According to RPBE, a 2D slab of Hf₄Zr₂Se₇S₅ has an electron affinity of 4.97 eV. At the DFT (PBE) level, a Ga₃P₂As(100) slab (I4̄m2, #119) (5.8 Å thick film) shows an electron affinity of 4.86 eV. At the DFT (PBE) level, a (112̄0) slab of CdHgTe₂ (t_film ≈ 9 Å, surface ∥ parent {110}_cubic, outermost Te → S) shows an electron affinity of 4.80 eV. At the DFT (PBE) level, a MgZnO₂(100) slab (Pmn2₁, #31) (8.3 Å thick film) shows an electron affinity of 3.59 eV. According to hybrid DFT (HSE06), the (11-20) surface of Cd3S2Se (P3m1) (4.3 Å film) has an electron affinity of 3.54 eV. At the DFT (r2SCAN) level, a Be₂CdZnTe₃Se(010) slab (Cm, #8) (8.2 Å thick film) shows an electron affinity of 3.21 eV. At the DFT (PBEsol) level, a Cd₄HgSSe₄(112̄0) slab (R3m, #160) (8.6 Å thick film) shows an electron affinity of 4.47 eV. According to LDA+U, a (010)-oriented surface of HfTiO₄ (hafnium titanate) (P2₁/m, #11) (5.5 Å thick film) has an electron affinity of 3.71 eV.